compound	space group	system	method	remark	result
Mg3Zn4O7	C2	N substituting for O (site 3 of 4), 1 in 14	PBEsol	-	net spin moment of the cell 1 μB; largest spin moment on one atom 0.516 μB
antifluorite Mg2C	-	substitutional Sn on the Mg site, substitution level 1/32	MN15-L	doubtful	net spin moment of the cell 2 μB